Calculated properties

B3 ZnO by r2SCAN => magnetic moment per atom 0.0 Bohr magnetons per atom [observed: ZnO (P63mc): saturation moment per atom 0.0045 μB (298 K, defect-induced, 480 nm sputtered oxygen-tuned film; thicker films diamagnetic, SQUID magnetometry)]
RhRbP (space group P4/nmm) by r²SCAN+rVV10 => magnetic moment per atom 0.0 Bohr magnetons per atom
Cs2AgBiI6 (space group I4/m) by r²SCAN+rVV10 => magnetic moment per atom 0.0 Bohr magnetons per atom
NH$_4$GaBr$_4$ (space group Pnma) by r2SCAN => magnetic moment per atom 0.0 Bohr magnetons per atom